{"formula": "low-density amorphous InGaZnO4 (5.24 g/cm³)", "case": "O atom (bonded to 1 In, 1 Ga and 1 Zn at 1.83 to 2.19 Å), undefected host, quenched structure no. 7", "xc": "LAK on r²SCAN geometries", "remark": "such values missed their lab check; a learned potential made the glass", "¹⁷O C_Q [MHz]": 4.93}